DFT results

Task: estimate the HSE06 hybrid DFT result for an interstitial hydrogen atom (H_i) in rutile (titanium dioxide) (remark: sensitive to the host's soft mode; shallow levels aren't counted).
Answer: upper limit of the stable charge-state range 1 e and minimum stable charge 0 e

Task: estimate the HSE06 hybrid DFT result for hafnium-site yttrium paired with an oxygen vacancy defect (Y_Hf–Vac_O) in polar orthorhombic hafnium oxide in Pca21, No. 29 (remark: shallow levels aren't counted).
Answer: upper limit of the stable charge-state range 2 e and minimum stable charge -3 e

Q: What does HSE06 hybrid DFT give for a sulfur substitutional paired with a silicon substitutional (S_C–Si_C) in diamond (carbon) (remark: shallow levels aren't counted)?
A: The upper limit of the stable charge-state range is 2 e and the minimum stable charge is -1 e.

Task: estimate the HSE06 hybrid DFT result for C on B's site next to C on B's site in BN in F-43m (remark: shallow levels aren't counted).
Answer: upper limit of the stable charge-state range 2 e

Task: estimate the HSE06 hybrid DFT result for aluminum-site hafnium paired with aluminum-site titanium (Hf_Al–Ti_Al) in wurtzite aluminum nitride (remark: shallow levels aren't counted).
Answer: upper limit of the stable charge-state range 2 e and minimum stable charge -1 e

Q: What does HSE06 hybrid DFT give for indium-site germanium paired with indium-site molybdenum (Ge_In–Mo_In) in cubic indium oxide (remark: shallow levels aren't counted)?
A: The upper limit of the stable charge-state range is 4 e and the minimum stable charge is 3 e.

Q: What does HSE06 hybrid DFT give for oxygen-site carbon paired with gallium-site indium (C_O–In_Ga) in beta-gallium oxide in C2/m, No. 12 (remark: C_O–In_Ga(+4) may not be converged; shallow levels aren't counted)?
A: The upper limit of the stable charge-state range is 4 e.

Q: What does HSE06 hybrid DFT give for Zr on Si's site next to interstitial F in α-quartz SiO2 in P3221 (remark: Zr_Si–F_i(+1) can rearrange into a lower defect; Zr_Si–F_i can rearrange into a lower defect; the host may rearrange around Zr_Si–F_i(+1); shallow levels aren't counted)?
A: The upper limit of the stable charge-state range is 1 e.

Task: estimate the HSE06 hybrid DFT result for Hf on Al's site next to Mg on Al's site in θ-Al2O3 in C2/m (remark: shallow levels aren't counted).
Answer: upper limit of the stable charge-state range 1 e and minimum stable charge -2 e

Q: What does HSE06 hybrid DFT give for Be on Ga's site next to In on Ga's site in wurtzite GaN in P63mc (remark: shallow levels aren't counted)?
A: The upper limit of the stable charge-state range is 0 e and the minimum stable charge is -1 e.

Task: estimate the HSE06 hybrid DFT result for oxygen-site fluorine paired with zirconium-site yttrium (F_O–Y_Zr) in zircon-type ZrSiO4 (remark: shallow levels aren't counted).
Answer: upper limit of the stable charge-state range 1 e

Q: What does HSE06 hybrid DFT give for sulfur-site carbon paired with tungsten-site tantalum (C_S–Ta_W) in 2H-tungsten disulfide in P63/mmc, No. 194 (remark: shallow levels aren't counted)?
A: The upper limit of the stable charge-state range is -1 e and the minimum stable charge is -2 e.